Computed values

Formula  Symmetry  Method  Result
Cr2MgS4  P-3m1, trigonal  r²SCAN+rVV10  G-modulus 36.8 GPa; Young modulus 90.0 GPa; ν 0.22; mass per unit volume 3.49 g/cm3; bulk modulus B 47.3 GPa; universal anisotropy index A^U 1.6
Eu2Pt3Si5  Ibam  r2SCAN meta-GGA  first-neighbor distance r(Pt–Si) 2.41 Å; first-neighbor distance r(Eu–Si) 3.04 Å
AuCu2Ti3  P4mm, tetragonal  r2SCAN meta-GGA  ρλ along the worst axis 45.9 ×10⁻¹⁶ Ω m²
RuCo3Hf4  I4/mmm, tetragonal  r2SCAN meta-GGA  bare intraband plasma frequency ħω_p 3.94 eV; smallest principal Drude plasma energy ħω_p 3.71 eV; lowest plasmon frequency 16.30 eV; solar absorptance of an opaque sample 50 %; visible transmittance T_vis at a film thickness of 10 nm 25 %; width of the hyperbolic region 0.00 eV
Cs4N2Br3  C2/c, monoclinic  r²SCAN+rVV10  calculated lowest direct bandgap 0.80 eV
Cd2MgBr6  C2/m, monoclinic  r²SCAN+rVV10  first-neighbor distance r(Mg–Br) 2.68 Å; first-neighbor distance r(Cd–Br) 2.77 Å
Mn2MoV3  P4/mmm, tetragonal  r2SCAN meta-GGA  reflectance dip wavelength 480 nm; reflectivity at the dip 53 %
YbSr4F10  I4/mmm, tetragonal  r2SCAN meta-GGA  N(E_F) 0.14 per eV per atom